DFT results

Q: What does r2SCAN meta-GGA give for La2RuIn8 in P4/mmm?
A: The small-sphere absorption in water over the 400–700 nm range is 17 μm²/μm³ and the small-sphere absorption in water over the 700–1350 nm range is 3.9 μm²/μm³.

Q: What does r2SCAN + SOC give for C11H13BrN2O2S2 in P-1?
A: The spin-splitting energy ΔE (VB) is 0.00 meV, the spin-splitting coefficient αVB is 0.00 eV Å, the conduction band spin-splitting energy is 0.00 meV and the spin-splitting coefficient αCB is 0.00 eV Å.

Q: What does r2SCAN meta-GGA give for Ti6RuAs2 in P-62m?
A: The ħω_p (intraband, unscreened) is 2.71 eV, the unscreened plasma energy (minimum over polarisation directions) is 1.95 eV, the lowest plasmon energy is 9.59 eV, the plasmonic FOM (−Re ε/Im ε) at 633 nm is 0.15, the solar absorptivity of the opaque material is 41 % and the T_vis of a 10 nm film is 24 %.

Task: estimate the r2SCAN meta-GGA result for La2Rh4GaGe3 in P-4m2.
Answer: (ρλ)_max (worst transport axis) 43.8 ×10⁻¹⁶ Ω m²

Q: What does r2SCAN meta-GGA give for La3PdSn3Ge2 in P-62m?
A: The magnitude of the Pd quadrupole coupling constant is 40.1 MHz, the highest-frequency Pd NQR line is 12.0 MHz, the principal component of the electric field gradient at the tin site is -12.6 ×10²¹ V/m², the Sn quadrupolar asymmetry parameter ηQ is 0.73, the principal component of the electric field gradient at the germanium site is -15.0 ×10²¹ V/m² and the Ge quadrupolar asymmetry parameter ηQ is 0.00.

Task: estimate the r2SCAN meta-GGA result for Mo6Fe7 in R-3m.
Answer: net magnetic moment μ 0.00 Bohr magnetons per atom

Task: estimate the r2SCAN+rVV10 result for SrY2Se3 in P-3m1.
Answer: elastic constant C11 112 GPa, elastic constant C12 44.0 GPa, elastic constant C13 52.6 GPa, elastic constant C33 109 GPa, elastic constant C44 58.4 GPa and elastic constant C14 28.0 GPa

Q: What does r2SCAN meta-GGA give for FePdSi in P4/nmm?
A: The principal component of the electric field gradient at the silicon site is -1.06 ×10²¹ V/m² and the Si quadrupolar asymmetry parameter ηQ is 0.00.

Task: estimate the r2SCAN meta-GGA result for La3Pd2Pt7 in R-3m.
Answer: electron occupation of the 5d subshell per platinum atom 8.9 and occupied Pt 5d band center relative to the Fermi level -3.42 eV

Task: estimate the r2SCAN+U shifted to the HSE06 gap result for SrMoSiO5 in C2/c.
Answer: n(0) 2.45, high-frequency dielectric constant 5.99, long-wavelength Δn 1.367, birefringence at 589 nm 1.271, direct absorption edge (α = 1 μm⁻¹) 1.30 eV and calculated E_onset − Eg 0.02 eV

Task: estimate the r2SCAN + SOC result for Rb2AuHCl6 in I4/mmm.
Answer: r²SCAN bandgap including SOC 1.79 eV

Task: estimate the r2SCAN meta-GGA result for ZrTi2Bi in Cmcm.
Answer: net magnetic moment μ 0.00 Bohr magnetons per atom